Simulation summary

| formula | symmetry | system | method | remark | result |
|---|---|---|---|---|---|
| TiAl2 | I41/amd | Ag incorporated on the Ti sublattice, site fraction 1/8 | r2SCAN+SOC | - | DOS within ~0.4 eV of EF 0.418 states/eV per atom |
| La2PdCuGe2 | P-6m2 | - | hybrid DFT (HSE06) | - | DOS within ~0.4 eV of EF 0.370 states/eV per atom |
| Ag4BiSb | F-43m | Sn incorporated on the Bi sublattice, site fraction 1/4 | optB88-vdW | doubtful | DOS within ~0.4 eV of EF 0.382 states/eV per atom |
| rock-salt HfN | Fm-3m | - | optB86b-vdW | - | DOS within ~0.4 eV of EF 0.299 states/eV per atom |
| Zr2Cu2Ga3 | P21/m | - | SOGGA | doubtful: the average over energy may be far from the value at the Fermi level itself, and can even change the other way | DOS within ~0.4 eV of EF 0.379 states/eV per atom |
| CoCuAl2 | Fm-3m | neutral Co monovacancy, 32-site supercell | DFT (r2SCAN) | - | DOS within ~0.4 eV of EF 0.474 states/eV per atom |
| L12 VRh3 | - | Ag incorporated on the Rh sublattice, site fraction 1/24 | hybrid DFT (HSE06) | - | DOS within ~0.4 eV of EF 0.462 states/eV per atom |
| SrCuO2 | Cmcm | - | hybrid DFT (HSE06) | - | DOS within ~0.4 eV of EF 0.119 states/eV per atom |
| ZrNbSn2S8 | Pm | In incorporated on the Sn sublattice (site 2 of 2), site fraction 1/8 | r2SCAN+D3(BJ) | - | DOS within ~0.4 eV of EF 0.194 states/eV per atom |
| Ti4AgCu3Al4 | Amm2 | neutral Cu vacancy (site 2 of 2), 36-atom cell | HSE12 | - | DOS within ~0.4 eV of EF 0.328 states/eV per atom; spin polarisation in the vicinity of the Fermi level 0.02 %; net spin magnetization integrated over the cell 18.46 μB; maximum spin magnetic moment on a single atom 1.387 μB |
| V3W | Fm-3m | neutral V vacancy (next to 4 V and 4 W), 32-atom cell | DFT-PBEsol | - | DOS within ~0.4 eV of EF 1.269 states/eV per atom |
| Rb2NbCl6 | Fm-3m | Bi incorporated on the Nb sublattice, site fraction 1/4 | DFT-PBEsol | doubtful: the average over energy may be far from the value at the Fermi level itself, and can even change the other way | DOS within ~0.4 eV of EF 0.615 states/eV per atom |
| Hf4Ni3P8 | P-4m2 | Zr incorporated on the Hf sublattice (10-fold site), dopant: Zr, 25% | DFT-PBEsol | - | DOS within ~0.4 eV of EF 0.403 states/eV per atom |
| SrMgAu5 | I-4m2 | Pb incorporated on the Mg sublattice, site fraction 1/4 | DFT (r2SCAN) | - | DOS within ~0.4 eV of EF 0.310 states/eV per atom |
| Sr2FeGa3 | P63/mmc | Mn incorporated on the Fe sublattice, site fraction 1/6 | DFT-PBEsol | not the ground state | DOS within ~0.4 eV of EF 0.695 states/eV per atom; spin polarisation in the vicinity of the Fermi level -34.00 %; net spin magnetization integrated over the cell 12.63 μB; maximum spin magnetic moment on a single atom 3.253 μB |
| CuMn5S8 | I-4m2 | - | DFT (r2SCAN) | - | DOS within ~0.4 eV of EF 0.418 states/eV per atom; spin polarisation in the vicinity of the Fermi level 93.62 %; maximum spin magnetic moment on a single atom 4.076 μB |